DFT results

1. 4H-SiC, Mo in an interstitial position, 4H polytype, charge +2, spin 1, about Cs symmetry, nucleus: Si with 4 C at 1.76 to 2.04 Å and 1 Mo at 2.24 Å, 2.24 Å from the atom with the most spin, mean of 2 alike: r2SCAN on HSE06 geometries (remark: the ground state is unsure) site spin magnetisation (Voronoi-cell integration) 0.045 electrons
2. monoclinic HfO2 (P21/c), Zr on Hf's site next to interstitial Cu, charge 0, spin 1/2, about C1 symmetry, nucleus: Hf with 7 O at 2.07 to 2.27 Å and 1 Cu at 2.72 Å, 3.39 Å from the atom with the most spin: DD-PBE0 on HSE06 geometries (remark: this charge is never the stable one) site spin magnetisation (Voronoi-cell integration) 0.079 electrons
3. hexagonal La2O3 (P-3m1), Ge on La's site next to Y on La's site, charge 0, spin 1/2, about Cs symmetry, nucleus: La with 7 O at 2.37 to 2.83 Å, 3.87 Å from the atom with the most spin, mean of 2 alike: HSE06 (remark: this charge is never the stable one) site spin magnetisation (Voronoi-cell integration) 0.004 electrons, d contribution to the site's PAW-sphere spin magnetisation 0.002 electrons, f-orbital spin population in the atom's PAW sphere 0.001 electrons
4. HfZrO$_{4}$ (No. 7), defect pair of an Y atom occupying a Zr lattice site and an O-site vacancy, polar orthorhombic phase, Hf and Zr in alternate (001) planes, charge +2, spin 1/2, on the O site with 1 Hf and 2 Zr at a mean 2.11 Å, about C1 symmetry, nucleus: Y with 7 O at 2.18 to 2.79 Å, part of the defect, 2.35 Å from the atom with the most spin: HSE06 site spin magnetisation (Voronoi-cell integration) -0.001 electrons, atomic p spin population ρ$_{p}$ (PAW sphere) 0.001 electrons, d contribution to the site's PAW-sphere spin magnetisation -0.002 electrons, f-orbital spin population in the atom's PAW sphere 0.001 electrons